First-principles data

[r²SCAN] Ag₃NbSe₄ (P-42m) (remark: doubtful: it includes the strain energy of another functional's geometry): energy relative to the P-43m order = 68.97 meV/atom